Calculated properties

FrTaF6 [R-3] | r²SCAN | EFG tensor eigenvalue V_zz for F: 3.85 ×10²¹ V/m² | EFG asymmetry parameter η at the F site: 0.20